Σ85 (11 7 0)[001] symmetric tilt grain boundary in bcc Mo by DFT (r2SCAN) (remark: not checked against measurements) -> work of separation of the interface 4.54 J/m²
(321) twin boundary of C11b-WSi2 by RPBE (remark: not checked against measurements) -> work of separation of the interface 2.97 J/m²
coherent interface of C54 TiSi2(001) with O-terminated α-quartz SiO2(0001), matched at 1:1 surface cells, rotated by 0.1°, SiO2 strained by -2.9% and -3.4%, with a the shortest axis and c the longest by DFT (PBEsol) (remark: the same calculation in r2SCAN missed its lab check; an idealized interface; the partner is strained, as a thick film wouldn't be; the bare oxygen-rich face may have a lower form; its electronic or magnetic state is unsure) -> work of separation W_sep without interfacial atom transfer 6.21 J/m²
Σ5 (001) twist grain boundary in diamond-cubic Si by DFT (PBEsol) (remark: not checked against measurements) -> work of separation of the interface 2.52 J/m²